| Crystal | Symmetry | Functional | Remark | Result |
|---|---|---|---|---|
| Y3Co2Sn3 | C2/m | hybrid DFT (HSE06) | - | average DOS within approximately ±0.2 eV of the Fermi level 0.412 states/eV per atom |
| BaYPdNiO5 | P4mm | revTPSS | doubtful: it includes the strain energy of another functional's geometry | formation energy per atom -1.90 eV atom⁻¹ |